Simulation summary

- the reaction Mo(HBr)(NH2)Br3* → Mo(NH2)Br3* + HBr* on Mo/N-terminated β-Mo2N(001): r²SCAN+rVV10//rev-vdW-DF2 (remark: this method puts whole depositions too far uphill; may include the slab's own magnetism) ΔrE for separately adsorbed species -0.21 eV
- amorphous Si3N4 with 4.3 NH2 and 4.3 NH per 100 Å² of surface, reaction [C2F3O2]* + Ru(tmm)(CO)3 → [C2F3O2]Ru(tmm)(CO)2* + CO (Ru(tmm)(CO)3 = tricarbonyl(trimethylenemethane)ruthenium) at a full inhibitor layer of CF3COOH (bound by CF3COOH + NH2* → C2O2F3* + NH3; 3.4 per nm²), less one molecule per cell,, lateral cell area 1.16 nm², under 10 Pa of gas: transition-state theory on ωB97M-V//r²SCAN+rVV10 (remark: not checked against measurements; an unconfirmed saddle; its edge-sharing tetrahedra may be unusually reactive; one patch of a glass that a learned potential made; the separated products may be too high; the slab has a lower form; with estimated vibrations) log₁₀ of the net reaction rate per surface site (s⁻¹) at 150 °C, side reactions ignored -12.2, log₁₀ of the net reaction rate per surface site (s⁻¹) at 250 °C, side reactions ignored -9.9, log₁₀ of the net reaction rate per surface site (s⁻¹) at 350 °C, side reactions ignored -8.3